With r2SCAN, we obtain for AlZn₂AgS₄ (I4̄2m) a density of 4.02 g/cm³, an energy above competing phases of 13 meV/atom and a cohesive energy of 3.58 eV/atom. Calculations on Sc₆GeS₅ (C2/m) with r2SCAN yield a density of 3.81 g/cm³, an energy above competing phases of 7 meV/atom, a cohesive energy of 5.51 eV/atom and a states at Fermi level of 0.43 per eV per atom. Calculations on In6Se7 (P21/m) with r2SCAN+rVV10 yield a density of 6.16 g/cm³, an energy above competing phases of 16 meV/atom and a cohesive energy of 3.32 eV/atom. Experimentally, RhO2 (P42/mnm) has a density of 7.2 g/cm³. Calculations on RhO₂ (P4₂/mnm) with r2SCAN yield a density of 7.18 g/cm³, an energy above competing phases of -211 meV/atom, a cohesive energy of 4.65 eV/atom and a states at Fermi level of 0.43 per eV per atom. Calculations on MnZrGe (P6̄2m) with r2SCAN yield a density of 7.05 g/cm³, an energy above competing phases of -105 meV/atom, a cohesive energy of 4.98 eV/atom and a states at Fermi level of 0.34 per eV per atom. Calculations on La7Mo7O30 (R-3) with r2SCAN+U yield a density of 6.09 g/cm³ and an energy above competing phases of 1 meV/atom. Calculations on Ti₈CN₄ (P4̄m2) with r2SCAN yield a density of 4.93 g/cm³, an energy above competing phases of 55 meV/atom, a cohesive energy of 6.38 eV/atom and a states at Fermi level of 0.56 per eV per atom. Calculations on SnY₄S₂ (Cmcm) with r2SCAN yield a density of 5.10 g/cm³, an energy above competing phases of 25 meV/atom, a cohesive energy of 5.27 eV/atom and a states at Fermi level of 0.71 per eV per atom. With r2SCAN, we obtain for Sc7CrV8O32 (C2) a density of 4.29 g/cm³, an energy above competing phases of 48 meV/atom and a cohesive energy of 6.34 eV/atom. Calculations on K2Ta5O9 (P4/mmm) with r2SCAN yield a density of 9.13 g/cm³, an energy above competing phases of 21 meV/atom, a cohesive energy of 6.83 eV/atom and a states at Fermi level of 0.18 per eV per atom. With r2SCAN+rVV10, we obtain for K4Hf5O12 (P-3m1) a density of 6.91 g/cm³, an energy above competing phases of -22 meV/atom and a cohesive energy of 6.68 eV/atom. With r2SCAN, we obtain for Sc₃TlN₂ (P6₃/mmc) a density of 6.68 g/cm³, an energy above competing phases of 1 meV/atom, a cohesive energy of 5.55 eV/atom and a states at Fermi level of 0.31 per eV per atom. Calculations on Pr₂C₂I (C2/c) with r2SCAN+rVV10 yield a density of 6.21 g/cm³, an energy above competing phases of -61 meV/atom and a states at Fermi level of 0.30 per eV per atom. With r2SCAN, we obtain for Au7Ga2 (P-62m) a density of 16.32 g/cm³, an energy above competing phases of 27 meV/atom, a cohesive energy of 3.37 eV/atom and a states at Fermi level of 0.23 per eV per atom. With r2SCAN+rVV10, we obtain for Ga₃Se₄ (P4̄3m) a density of 4.93 g/cm³, an energy above competing phases of 141 meV/atom, a cohesive energy of 3.39 eV/atom and a states at Fermi level of 0.36 per eV per atom. With r2SCAN, we obtain for NiSbTe (P2₁3) a density of 8.02 g/cm³, a cohesive energy of 3.35 eV/atom and a states at Fermi level of 0.47 per eV per atom. With r2SCAN+rVV10, we obtain for ZrMg₂N₂ (P3̄m1) a density of 4.10 g/cm³, an energy above competing phases of 97 meV/atom, a cohesive energy of 5.08 eV/atom and a states at Fermi level of 0.24 per eV per atom. Calculations on Ag2NiMnO4 (P2/c) with r2SCAN+U yield a density of 6.93 g/cm³ and an energy above competing phases of -63 meV/atom. With r2SCAN+rVV10, we obtain for Sc5N4 (R-3m) a density of 4.04 g/cm³, an energy above competing phases of 16 meV/atom, a cohesive energy of 6.48 eV/atom and a states at Fermi level of 0.29 per eV per atom. With r2SCAN, we obtain for V₂B₃ (Cmcm) (spin-unpolarized) a density of 5.42 g/cm³, a cohesive energy of 6.43 eV/atom and a states at Fermi level of 0.386 per eV per atom. With r2SCAN, we obtain for Ti₂HfO₆ (C2/m) a density of 5.95 g/cm³, an energy above competing phases of 62 meV/atom and a cohesive energy of 7.06 eV/atom. With r2SCAN+rVV10, we obtain for Ca4CuGa3 (Amm2) a density of 3.59 g/cm³, an energy above competing phases of 34 meV/atom, a cohesive energy of 3.16 eV/atom and a states at Fermi level of 0.52 per eV per atom. Calculations on Nb₆TaSb (Pm3̄) with PBEsol yield a density of 9.95 g/cm³, an energy above competing phases of -3 meV/atom and a states at Fermi level of 0.46 per eV per atom. Calculations on Na2AgSc3Se6 (P-31m) with r2SCAN+rVV10 yield a density of 4.74 g/cm³, an energy above competing phases of 19 meV/atom and a cohesive energy of 4.49 eV/atom.